compound, system, theory, remark, "log₁₀ gas permeability in mol·m/(m²·s·Pa), that cell, dilute limit, 25 °C", "log₁₀ gas permeability in mol·m/(m²·s·Pa), that cell, dilute limit, 200 °C", "log₁₀ gas permeability in mol·m/(m²·s·Pa), that cell, dilute limit, 400 °C", "log₁₀ gas permeability in mol·m/(m²·s·Pa), that cell, dilute limit, 900 °C"
amorphous-phase SiO₂, "one H2 molecule, at one supercell's bottleneck, ringed by 9 Si and 9 O atoms and centred 2.6 Å from the nearest atom of the empty host, with a closest H–O contact of 2.39 Å", transition-state theory on r2SCAN+rVV10, "not checked against measurements; a learned potential made the glass; one of the path's saddles is unconfirmed, so the barrier may be too low; uncertain by an order of magnitude or more", -13.0, -12.7, -12.5, -12.1